Computed values

HfP2O6Cl2 (#164); vdW-DF-C09 (remark: doubtful: it relaxed to a cell whose proportions differ from the given one's by over 8%); volume: 15.2 Å³/atom
FeIr4Co3 (C2/m), Ni substituting for Ir, 1 in 16; HSE12s; density of states within about 0.4 eV of the Fermi level: 0.503 states/eV per atom; spin polarisation near the Fermi level: -13.53 %; net spin moment of the cell: 51.68 μB; largest spin moment on one atom: 3.732 μB
PbSnGeBr6 (#149); HSE06 hybrid DFT; theoretical band gap: 2.73 eV
Al4Np (#74), (100)-oriented surface, 6.6 Å slab; SOGGA (remark: not the ground state; doubtful: the run may have ended in a false, metastable or unconverged electronic or spin state); density of states within about 0.2 eV of the Fermi level: 2.126 states/eV per atom; spin polarisation near the Fermi level: 47.96 %
ScRh6As4 (P-6m2), Sb substituting for As (9-fold site), 1 in 12; r2SCAN meta-GGA; lattice constant a: 7.277 Å; lattice constant c: 3.706 Å; mean distance from the doped site to its 9 nearest neighbours: 2.633 Å; change in volume per atom: 1.502 %
HPbOI (#12), two-dimensional crystal, 2 monolayers; BEEF-vdW; ionization potential: 5.94 eV
Si4C (#141), (101)-oriented surface, 10.4 Å slab; BEEF-vdW; theoretical band gap: 0.00 eV [observed: Si0.8C0.2 (alloy, amorphous): band gap = 2.0 eV (film, plasma-deposited from SiH4 and C2H4)]
Fe5Si (#65); DFT (PBEsol) (remark: without LO-TO splitting); highest zone-center phonon: 363 cm-1